formula; system; method; remark; result
Ge vacancy near the interface of SiO2 on relaxed Si0.75Ge0.25(001); depth in Si0.75Ge0.25 = 7.9 Å relative to interface 1, first-shell neighbours 1×Ge, 3×Si; DFT-HSE06; "one site in one model; this method missed its lab check"; A_iso(29Si) of the atom with the highest spin population, q = -1 -268.6 MHz
a Si dangling bond (backed by two Si and one O) near the interface of SiO2 on Si(001) under 1.5% biaxial tension; 0.8 Å into the Si from interface 2; DFT-HSE06; "one site in one model; this method missed its lab check"; A_iso(29Si) of the atom with the highest spin population, q = 0 -480.4 MHz
C vacancy near the interface of SiO2 on 4H-SiC(11-20); interface 2, 6.8 Å deep in SiC (4H polytype), site with Si coordination number 4; DFT-HSE06; "one site in one model; this method missed its lab check"; A_iso(29Si) of the atom with the highest spin population, q = +1 -120.7 MHz
threefold-coordinated Si atom (Si_3≡Si•) near the interface of HfO2/SiO2 on Si(001); depth 0.6 Å in the Si, upper (001) face against SiO2, interface 1; DFT-HSE06; "one site in one model; this method missed its lab check"; A_iso(29Si) of the atom with the highest spin population, q = 0 -263.8 MHz